| compound | symmetry | system | functional | remark | result |
|---|---|---|---|---|---|
| Zn(acac) adsorbed on Ni(111) | - | acac: acetylacetonate | rev-vdW-DF2 | - | shortest Zn–Ni bond length between adsorbate and surface 2.43 Å; shortest O–Ni bond length between adsorbate and surface 2.04 Å; r_max(C–C), adsorbate-internal bonds 1.51 Å; longest zinc-oxygen bond length in the adsorbate 2.18 Å; C–O bond distance in the adsorbate 1.29 Å |
| cobalt disilicide | Fm-3m, No. 225 | vacancy-mediated Co self-diffusion jump, 3.76 Å jump with fractional vector 0, 0.5, 0.5 | RPBE | not checked against measurements; the jump passes through an intermediate minimum | energy barrier Eb 2.44 eV |
| 4H-SiC(0001), otherwise H-terminated | - | reaction NH2* → NH* + H* (decomposition of an adsorbed fragment; the group's H moves to a surface Si atom that is two bonds from its site) at two neighbouring top atoms (Si-NH2 and bare Si), 0.98 nm² cell | rev-vdW-DF2//r2SCAN+rVV10 | r2SCAN+rVV10 missed its lab check on barriers | Ea 1.64 eV; Ea,rev 0.54 eV |
| diamond cubic elemental silicon | - | F_i-Au_Si pair, charge 0, spin 1, about Cs symmetry | DD-PBE0 on HSE06 geometries | the ground state is unsure | total net spin on gold atoms 0.25 electrons; total net spin on fluorine atoms 0.02 electrons; total net spin on silicon atoms 1.73 electrons |